- Ru₂Si(010) slab in #62, 8.0 Å film: DFT-r2SCAN work function φ 4.78 eV
- Zn₃Al₂Sn₃N₈ in #6, Pb_{Sn} (site 1 of 3), 1 in 6: DFT (LDA) (remark: doubtful: it includes the strain energy of another functional's geometry) substitution energy E_sub 1.57 eV
- Hg₂SiS₄ in #121: DFT-PBEsol lowest zone-center optical phonon frequency (negative if imaginary) 32.41 cm⁻¹, one-third of the trace of the high-frequency dielectric tensor 7.261, orientationally averaged refractive index in the long-wavelength limit 2.695
- Cs₃Bi₂Br₉ perovskite, S_{Br} (next to 2 Bi), 1 in 18: WC cell spin magnetic moment 1 Bohr magnetons, max. atomic spin moment m_s 0.304 Bohr magnetons
- Fe₃Co₂Pt₄(100) slab in #12, 7.9 Å film: BEEF-vdW work function φ 4.67 eV
- Nb₅Ir₄Pd(110) slab in #123, 8.0 Å film: DFT-r2SCAN specific surface energy 2.67 J/m2
- Ta₈Pd, thin (100)-oriented layer, about 10 Å thick, with V for the outermost Ta: DFT-PBEsol DOS within ~0.2 eV of E_F 1.295 states/eV per atom, spin polarisation of the electronic states near the Fermi level 36.89 %, max. atomic spin moment m_s 1.876 Bohr magnetons
- HgZnSe2 in Pna21, (100) surface, 10.7 Å film: DFT-HSE06 EA 4.37 eV
- Bi₂Sb₄S₂Te₇ in #156, Cl_{Te} (site 5 of 7), 1 in 21: PBEsol+D3(BJ) (remark: doubtful: it includes the strain energy of another functional's geometry) substitution energy E_sub -0.33 eV
- Ti₄VC₂N₃ in #160: BLYP DOS within ~0.4 eV of E_F 0.425 states/eV per atom
- ordered Sn₀.₂₅Ge₀.₂₅Si₀.₅O₂ in #3, Fe_{Sn}, 1 in 4: DFT-PBEsol theoretical gap between the highest occupied and lowest unoccupied levels 0.296 eV
- L12 YbIn₃(111) slab, 10.5 Å film: DFT-r2SCAN (remark: doubtful) DOS within ~0.2 eV of E_F 1.300 states/eV per atom
- SrCaSiO4 in P21/m, Al substituting for Si, 1 in 4: DFT-HSE06 lattice parameter a 5.532 angstrom, lattice constant b 5.676 angstrom, unit cell dimension c 6.723 angstrom, ⟨d⟩ from the doped site to its 4 NNs 1.754 angstrom, relative variation of the volume per atom 2.065 %
- IrPdZnSn(100) slab in #119, 8.3 Å film: DFT (LDA) (remark: doubtful) DOS within ~0.2 eV of E_F 0.463 states/eV per atom
- WAlO₄ in #12, Bi_{W}, 1 in 8: mTASK theoretical width of the largest electronic gap close to E_F 0.800 eV, theoretical gap between the highest occupied and lowest unoccupied levels 0.000 eV
- ordered Cd₀.₆Zn₀.₄S₀.₂Se₀.₈ in #160: MACE-MPA-0+D3(BJ) (machine-learned potential) mean atomic volume 25.6 Å³/atom
- HfTaNbC₃ in #156: OFR2 DOS within ~0.4 eV of E_F 0.412 states/eV per atom
- ordered Ge₀.₁₂₅Si₀.₈₇₅ in #166, As_{Ge}, under +0.8% of biaxial strain in the (0001) plane ({111} on the underlying cubic axes), 14.3% As: r²SCAN+D3(BJ) DOS within ~0.4 eV of E_F 0.432 states/eV per atom
- MgCe₂Ni₂(100) slab in #127, 3.7 Å film: DFT-PBEsol average nearest-neighbor distance 2.505 angstrom, distance between the top and bottom atomic planes of the slab 3.039 angstrom, smallest interatomic separation 2.430 angstrom
- MgS₂(001) slab in #205, 9.1 Å film: mTASK ionisation energy 5.77 eV
- RuPd7Pt in Imm2: DFT-r2SCAN spin polarisation of the electronic states near the Fermi level -14.98 %
- GaAl₂B₂N₅(010) slab in #44, 14.3 Å film: DFT-r2SCAN ionisation energy 4.26 eV
- Mg₂HfPt₃(10-10) slab in #164, 7.9 Å film: DFT-PBEsol work function φ 3.91 eV
- Hf₂Pt₉Bi in #123: OFR2 DOS within ~0.4 eV of E_F 0.437 states/eV per atom